Simulation summary

Crystal	Symmetry	System	Theory	Remark	Result
clean (110) surface of InP	-	reaction Zn(C2H5)2(g) → ZnC2H5* + C2H5* (dissociative adsorption; ZnC2H5 goes to the P atom and C2H5 to the In atom) at two bonded surface atoms (bare In and bare P), 1.47 nm² surface cell	r2SCAN+rVV10	its k-points omit Γ, so the gap may be too wide	calculated energy gap of the unreacted thin slab including surface states 1.96 eV; calculated E_gap (thin slab, incl. surface states, TS) 1.93 eV; calculated gap between the highest occupied and lowest unoccupied levels of the thin slab bearing the adsorbed products (surface states included) 1.98 eV
hydroxylated m-HfO2(-111) with 2.3 terminal OH, 2.3 bridging OH and 2.3 H2O per nm²	-	reaction O-H* + Si2Cl6 → O-Si(SiCl3)Cl2* + HCl (first ligand exchange; SiCl3 = trichlorosilyl), 1.31 nm² surface cell	rev-vdW-DF2//r2SCAN+rVV10	r2SCAN+rVV10 missed its lab check on barriers; other bonds change too; the saddle covers only part of the step	barrier height above an intermediate 0.26 eV; E(TS) − E(separated reactants) -0.34 eV; reverse activation energy from an intermediate 0.96 eV; overall ΔE‡ including the desorption step (greatest rise from any state to any that follows it) 0.71 eV
CH3OH adsorbed on Cl-precovered Mo(321) with 7.2 Cl atoms per nm²	-	1.11 nm² surface supercell	rev-vdW-DF2	this method missed its lab check on clean surfaces	adsorbate binding energy (negative = attractive) -0.97 eV; weakening of adsorption relative to the clean surface (positive if weaker) 0.07 eV
clean Al(111) surface	-	C atom (in C3H9Pt; bonded to 3 H and Pt; C-Pt 2.20 Å) of reacted Pt(MeCp)Me3 (split into C3H9Pt (on Al) and C6H7 (on Al)), at a coverage of 0.91/nm²	RPBE ΔSCF on r2SCAN+rVV10 geometries	its lab check passed, but had no case like this; other products may be lower	C 1s core-level binding energy relative to E_F (calibrated against one experimental peak) 283.87 eV
H interstitial in amorphous Al-Sn-Zn-O (Al:Sn:Zn = 1:2:4)	-	in charge state +1, bonded as H–O(Zn)(Sn)2 with O–Zn 1.99 Å and O–Sn 2.11, 2.48 Å, next O 1.68 Å from H	DFT-r2SCAN	a learned potential made the glass; this method's wavenumbers just missed their lab check	harmonic O-H stretching frequency 3217 cm^-1; d_O-H 0.989 angstrom; Bader charge of H 0.63 e
hexagonal La2O3	P-3m1	F on O's site next to Ge on La's site, charge +1, spin 1/2, on the O site with 6 La at a mean 2.73 Å, about Cs symmetry, nucleus: La with 7 O at 2.34 to 2.69 Å, 3.47 Å from the atom with the most spin, mean of 2 alike	r2SCAN on HSE06 geometries	this charge is never the stable one; the isotropic part lacks core polarization	¹³⁹La isotropic hyperfine coupling constant 16.3 MHz; axial component T of the ¹³⁹La A-tensor (A∥ = a_iso + 2T) 0.77 MHz
diamond cubic elemental silicon	Fd-3m, no. 227	S(Si)-Ga(Si) pair, q = 0, S = 1/2, approximately C_3v symmetry	r2SCAN on HSE06 geometries	probably depends on the cell's size	total spin-up minus spin-down population of the Ga atoms 0.02 electrons; total spin-up minus spin-down population of the S atoms 0.04 electrons; total spin-up minus spin-down population of the Si atoms 0.94 electrons
Q³ α-cristobalite SiO2(101) surface (4.9 SiOH nm⁻²)	-	band of the rock of CH3 bonded to C (mixed with the wag of CH2 bonded to C and Zn; C-C stretch of CH3 bonded to C; the lower in wavenumber of 2 such; one mode per cell) at the reacting site after the step O-SiMe3* + ZnEt2 → O-ZnEt* + SiMe3Et (earlier: SiMe3(NMe2) binds at O-H and loses NMe2 as HNMe2), 1.6 nm² supercell	r2SCAN+rVV10	not checked against measurements; the product may have lower forms	IR intensity per cell with the field normal to the surface 2.7 km/mol
a-SiOCN containing 11 at.% H (Si40O40N18C10H14 cell)	-	reaction Si-N + H2S → Si-SH + H-N of one molecule with one Si-N bond, attack at Si bearing 2 O and 2 N, one 1.74 Å bond chosen as representative, leaving N attached to 3 Si with its other bonds 107° and 124° from it	transition-state theory on r2SCAN+rVV10	not checked against measurements; the glass is a bond-switching model; rough, as the saddle's unstable mode wasn't resolved; no tunnelling or back reaction	log10 of the attempt frequency in s⁻¹ at 900 °C, including the zero-point energy factor 10.6
elementary step Ni(CH2CHCH2)* + * → Ni(CH2CHCH)* + H* on Ni2Al3(10-11) with Al termination	-	-	r2SCAN+rVV10//rev-vdW-DF2	this method puts whole depositions too far uphill	surface reaction energy ΔE, each adsorbate in its own cell 0.13 eV
amorphous GeSe2	-	one Ne atom, at one cell's bottleneck, in a ring of 11 Ge and 11 Se atoms, centred 2.49 Å from the nearest atom of the undisturbed glass, closest contact Ne to Se 2.75 Å	rev-vdW-DF2 on r2SCAN+rVV10 geometries	not checked against measurements; a learned potential made the glass; the top is approximate, as no saddle converged	percolation barrier for permeation through the glass, measured from the free gas 0.38 eV; overall diffusion barrier along the optimal minimum-energy path (MEP) through the glass, referenced to the lowest-energy site 0.48 eV
5-layer stack of H-MoTe2 in AbA CaC BcB CaC AbA stacking	-	stacking written from the bottom layer up, anion sites capitalized	DFT (LDA)	not checked against measurements	separation of the closest atomic planes of layers 1 and 2 (numbered bottom to top) 3.331 angstrom; separation of the closest atomic planes of layers 2 and 3 (numbered bottom to top) 3.344 angstrom; separation of the closest atomic planes of layers 3 and 4 (numbered bottom to top) 3.344 angstrom; separation of the closest atomic planes of layers 4 and 5 (numbered bottom to top) 3.331 angstrom